Calculated properties

Calculations on N₂H₄/In₀.₅Ga₀.₅As(110), clean surface (not dissociated, surface concentration 0.69E14 cm-2) with rev-vdW-DF2//r2SCAN+rVV10 (remark: the same calculation in r2SCAN+rVV10 missed its lab check; the alloy is an ordered stand-in) yield an energy of adsorption, negative when adsorption is favorable of -1.21 eV.

Calculations on MeOH adsorbed on Ge(111), with one Cl on each top Ge atom (not dissociated, surface concentration 0.80E14 cm-2) with ωB97M-V//r2SCAN+rVV10 (remark: not checked against measurements) yield an energy of adsorption, negative when adsorption is favorable of -0.20 eV.

Calculations on O2 adsorbed on Ir(111) precovered with 1.9 (Cp) per nm² (1.61 nm² cell) with RPBE//rev-vdW-DF2 (remark: the same calculation in rev-vdW-DF2 missed its lab check on clean surfaces; an adsorbed state may be short-lived; the layer has a lower arrangement that the search missed) yield an Ead (negative = bound) of -0.92 eV.

With ωB97M-V//r2SCAN+rVV10, we obtain for TaCl₅ on a free-standing WS₂ monolayer (not dissociated, surface concentration 0.72E14 cm-2) (remark: not checked against measurements) an energy of adsorption, negative when adsorption is favorable of -0.55 eV.

Calculations on CH₄ on α-quartz SiO₂(0001) with a surface F density of 9.7 nm⁻² (not dissociated, surface concentration 0.70E14 cm-2) with rev-vdW-DF2//r2SCAN+rVV10 (remark: not checked against measurements) yield an energy of adsorption, negative when adsorption is favorable of -0.10 eV.

With HSE06-D3//r2SCAN+rVV10, we obtain for Sn(NMe2)4 adsorbed on fluorinated rutile TiO2(110), with 5.2 terminal F and 5.2 bridging F per nm² (not dissociated, surface concentration 0.87E14 cm-2) (remark: not checked against measurements; the program warned about an electronic state; the gap nearly closes, so it's sensitive to the cell and method; depends on the slab's thickness; the surface is metastable, as it has a lower form) an energy of adsorption, negative when adsorption is favorable of -0.82 eV.

With rev-vdW-DF2//r2SCAN+rVV10, we obtain for ZrCp(NMe2)3 adsorbed on bare rutile SnO2(110) (not dissociated, surface concentration 0.78E14 cm-2) (remark: not checked against measurements; partly dissociated, with a bond stretched by over 18%; depends on the slab's thickness) an energy of adsorption, negative when adsorption is favorable of -2.59 eV.

With rev-vdW-DF2, we obtain for NO adsorbed on Mo(110) already carrying 1.7 C₆H₆ adsorbates per square nanometre (cell cross-section 1.75 nm^2) (remark: this method missed its lab check on clean surfaces) an Ead (negative = bound) of -3.97 eV.

Calculations on N₂ on Cp-precovered Ru(0001) (1.9 Cp/nm²) (cell cross-section 1.59 nm^2) with rev-vdW-DF2 (remark: this method missed its lab check on clean surfaces) yield an Ead (negative = bound) of -0.86 eV.

Calculations on SiHCl₃ adsorbed on the CO-precovered Si-terminated Mo₃Si(110) surface (3.0 CO/nm²) (cell cross-section 1.35 nm^2) with r2SCAN+rVV10//rev-vdW-DF2 (remark: the same calculation in rev-vdW-DF2 missed its lab check on clean surfaces) yield an Ead (negative = bound) of -0.59 eV and an adsorption energy difference from the bare surface (positive if weaker) of -0.07 eV.

With RPBE-D3//r2SCAN+rVV10, we obtain for CoCp2 adsorbed on hydroxylated monoclinic HfO2(001), with 7.6 bridging OH per nm² (not dissociated, surface concentration 0.95E14 cm-2) (remark: not checked against measurements) an energy of adsorption, negative when adsorption is favorable of -0.65 eV.

Calculations on HfCp(NMe2)3 adsorbed on bare β-Si3N4(0001) (not dissociated, surface concentration 0.67E14 cm-2) with rev-vdW-DF2//r2SCAN+rVV10 (remark: not checked against measurements; partly dissociated, with a bond stretched by over 18%; the surface is metastable, as it has a lower form; at best metastable, as a reacted form is lower in r2SCAN+rVV10) yield an energy of adsorption, negative when adsorption is favorable of -5.31 eV.

Calculations on adsorbed Ni(CH₂CHCH₂)₂ on NiAl(110) (mixed Al/Ni termination, CH₃ precoverage 6.4 nm⁻²) (cell cross-section 0.94 nm^2) with RPBE//rev-vdW-DF2 (remark: the same calculation in rev-vdW-DF2 missed its lab check on clean surfaces) yield an Ead (negative = bound) of 0.34 eV.

Calculations on Mo(C₆H₆)₂ at Si-terminated MoSi₂(112) (tetragonal polymorph) precovered by 3.6 N(CH₃)₂ per nm² (cell cross-section 1.65 nm^2) with optB88-vdW//rev-vdW-DF2 (remark: the same calculation in rev-vdW-DF2 missed its lab check on clean surfaces) yield an Ead (negative = bound) of -0.94 eV and an adsorption energy difference from the bare surface (positive if weaker) of 0.21 eV.

With ωB97M-V//r2SCAN+rVV10, we obtain for MeSH adsorbed on Si(111), with one H on each top Si atom (not dissociated, surface concentration 0.87E14 cm-2) (remark: not checked against measurements) an energy of adsorption, negative when adsorption is favorable of -0.24 eV.

With rev-vdW-DF2, we obtain for RuF₅ adsorbed on Al-terminated RuAl(100) precovered with 14.9 H per nm² (cell cross-section 1.07 nm^2) (remark: this method missed its lab check on clean surfaces; the layer rearranges into a higher form than its reference, and a lower one may exist) an Ead (negative = bound) of -9.24 eV.

With rev-vdW-DF2, we obtain for atomic Cl on CH₃CH(CH₂)CH₃-precovered (3.3 nm⁻²) Al/Co-terminated CoAl(110) (cell cross-section 0.91 nm^2) (remark: this method missed its lab check on clean surfaces) an Ead (negative = bound) of -3.94 eV and an adsorption energy difference from the bare surface (positive if weaker) of -0.13 eV.

Calculations on PH3 adsorbed on Rh(100) with RPBE//rev-vdW-DF2 (remark: the same calculation in rev-vdW-DF2 missed its lab check) yield an Ead (negative = bound) of -1.19 eV.

Calculations on Al(CH3)2Cl adsorbed on Al-terminated D023-ZrAl3(110) with RPBE//rev-vdW-DF2 (remark: the same calculation in rev-vdW-DF2 missed its lab check; some starts fell apart, so it may be short-lived) yield an Ead (negative = bound) of -0.60 eV and an E_f (vs. Al(s), CH₄(g), HCl(g), H₂(g)) of -0.35 eV.

With r2SCAN+rVV10//rev-vdW-DF2, we obtain for adsorbed SiHI₃ on Co/Si-terminated CoSi₂(110) (remark: the same calculation in rev-vdW-DF2 missed its lab check; some starts fell apart, so it may be short-lived) an Ead (negative = bound) of -1.22 eV and a formation energy relative to HI(g), SiH₄(g) and H₂(g) of -3.32 eV.

With RPBE//rev-vdW-DF2, we obtain for SiHCl₃/ZrSi₂(021) (c < a < b setting, Si-terminated) (remark: the same calculation in rev-vdW-DF2 missed its lab check) an Ead (negative = bound) of 0.29 eV and a formation energy relative to HCl(g), SiH₄(g) and H₂(g) of -1.85 eV.

Calculations on HBr(ads) on clean Nb(110) (not dissociated, surface concentration 0.81E14 cm-2) with vdW-DF2 (remark: the same calculation in r2SCAN+rVV10 missed its lab check; at best metastable, as a reacted form is lower in r2SCAN+rVV10) yield an energy of adsorption, negative when adsorption is favorable of -0.22 eV.

Calculations on AlCl3 adsorbed on Al/Sc-terminated Al3Sc(111) precovered with 7.7 Br per nm² (1.16 nm² cell) with RPBE//rev-vdW-DF2 (remark: the same calculation in rev-vdW-DF2 missed its lab check on clean surfaces) yield an Ead (negative = bound) of 0.07 eV.

Calculations on WF6 adsorbed on AlN(0001), with three F for every four top Al atoms (coverage 1.00 per nm², intact) with r2SCAN+rVV10 (remark: not checked against measurements; the slab has an unscreened polarization field; a bond of the surface opens) yield an energy of adsorption, negative when adsorption is favorable of -2.32 eV.